{"compound": "Co1 O6 W1 Zn2", "space_group": "R3", "method": "PBE+U", "energy of formation [eV per atom]": -1.83}